Calculated properties

GGA-PBEsol run on CoPt2 [I41/amd], (001) surface, 5.7 Å film finished: magnetization M = 0.98 μB/atom
PET-OMAD-S (machine-learned potential) run on LaPtAuAl2 [P4/nmm, No. 129], (100) facet, thickness t = 4.4 Å finished: surface energy = 1.10 J/m²
GGA-PBEsol run on ordered Sn0.5Ge0.5Se0.25Te0.75 [R3m, No. 160], Au at the Ge position (next to 3 Se and 3 Te), substitution level 1/8 finished: substitutional energy = 0.63 eV
r2SCAN+SOC run on Mg3RhPt2 [P-3m1, No. 164] (remark: doubtful: it includes the strain energy of another functional's geometry) finished: formation enthalpy = -0.77 eV per atom
AM05 run on Pd5Sn [R32, No. 155] (remark: doubtful: it includes the strain energy of another functional's geometry) finished: formation enthalpy = -0.36 eV per atom
GGA-PBEsol run on Ag2SnSe2Te [Cmc21], (010) surface, 7.5 Å film finished: ionization energy = 4.98 eV
HISS run on Ni4Au2Cu2Ag [Cm, No. 8] finished: calculated bandgap energy = 0.00 eV
GGA-PBEsol run on Hf6ZnSn2 [P-62m, No. 189] finished: volume = 20.7 Å³/atom